Simulation summary

rigid-ion Morse (force field) gives cubic perovskite calcium titanium trioxide a longitudinal sound velocity v_l (polycrystalline) of 8.959 km/s, an aggregate shear-wave velocity V_S of 5.149 km/s and a Debye temperature derived from elastic moduli of 756.7 K. Experimentally, CaTiO3 (perovskite, Pnma) has a longitudinal speed of sound of 8.84 km/s (isotropic aggregate), a transverse speed of sound of 5.07 km/s (isotropic aggregate) and a Debye temperature of 750 K (from elastic constants, from room-temperature mean sound velocity).

HSE predicts that As₅In₆P (P3m1, trigonal) has a computed E_g (direct) of 0.558 eV.